{"compound": "non-crystalline Ta₂O₅", "system": "reaction Ta-O + H2 → Ta-H + H-O of one molecule with one Ta-O bond, single representative site, initially r(Ta–O) = 2.05 Å, 6 O on the attacked Ta, 3 Ta on the leaving O, angles to the bond 108°/124°, final state (FS)", "method": "r²SCAN+rVV10", "remark": "a learned potential made the glass; reducing the cations instead may be far more favourable; the attacked bond doesn't fully break", "distance between the attacked Ta and the leaving O [Å]": 2.27, "distance of the molecule's attacking hydrogen atom from the attacked tantalum atom [Å]": 1.87, "distance between the attacking H of the molecule and the transferred H [Å]": 3.30, "d(O_leaving–H_transferred) [Å]": 0.98}